Simulation summary

[DFT-r2SCAN] an extra Cl atom in amorphous TaN, in one cell, at the most stable site, with nearby atoms Ta 2.45, Ta 2.53, N 2.58, N 2.74, Ta 2.75, N 2.76, Ta 2.78 Å away (remark: a learned potential made the glass): Bader charge of Cl = -0.71 e, rough partial volume of Cl = 6.9 Å³, largest displacement of a host atom (one of N) = 0.27 Å
[PBEsol ΔSCF on r2SCAN+rVV10 geometries] bare amorphous InGaZnO4 substrate, Ti atom (bonded to 4 N, and to O of the surface) of intact adsorbed Ti(NMe2)4, coverage 0.86 per nm² (remark: its lab check passed, but had no case like this; one small patch, and a learned potential made the glass; its calibration, in a metal, may not carry over; at best metastable, as a reacted form is lower; less sure for a transition metal in a compound): core-level Ti 2p3/2 binding energy (from the vacuum level of the adsorbate-free surface, calibrated to one measured line) = 461.73 eV
[rev-vdW-DF2] hydroxyl-covered (0001) plane of α-phase Al2O3 with 15.3 × 10¹⁴ bridging OH groups per cm², ordered monolayer of the silanetriol C6H8O3Si (O-H* + R-Si(OH)3 → O-Si(OH)2R* + H2O, R = phenyl), 3.41 molecules per nm², 2 per cell (remark: this kind of calculation missed its lab check; such tilts were far too large; the silanes aren't cross-linked): mean tilt of the tails from the surface normal = 39 degrees
[rev-vdW-DF2//r2SCAN+rVV10] atomic O adsorbed on aminated monoclinic HfO2(001), with 3.8 bridging NH2 and 3.8 bridging OH per nm², coverage 0.95 per nm², reacted: NOH2 (with NH2 from the surface, on Hf) (remark: not checked against measurements; the surface is metastable, as it has a lower form; other products may be lower): reactive adsorption energy from the gas (negative if exothermic) = -3.74 eV
[B3LYP-D4/C-PCM] TS2 (aqueous Ge–Si cleavage by NH2O⁻, Ge(SiH3)(OH)2-SiH3 cluster model of SiGe), 3 further explicit waters, etchant at 1 mol/L, associative path; at this point: Ge-Si breaks: Ge-Si distance (bond to the leaving group) = 3.560 Å, magnitude of the imaginary frequency = 38 cm-1
[RPBE//rev-vdW-DF2] Br atom transfer from adsorbed SiBrI3 to the Si-terminated (112) surface of tetragonal WSi2, leaving SiI3* (remark: the barrier may be far too high, as the path may not begin at the reactant's lowest pose; the saddle is mainly another motion than the bond's breaking; further bonds break past the saddle): energy of the transition state relative to the gas-phase reactant = 0.05 eV
[r2SCAN-D4/SMD//B3LYP-D4 with 12 explicit outer waters] proton-coupled electron transfer [MoO(OH)2(H2O)3]⁺ + e⁻ + H⁺ → [Mo(OH)3(H2O)3]⁺ in water (remark: the method's mean absolute error on like measurements is 0.30 V): standard reduction potential vs SHE = -0.36 V
[optB88-vdW//rev-vdW-DF2] CH2CHCH(CH2)O* dissociation to CH2CH(O)CHCH* + H* at the (111) surface of iridium (remark: not checked against measurements): reaction energy (each species adsorbed separately) = 0.18 eV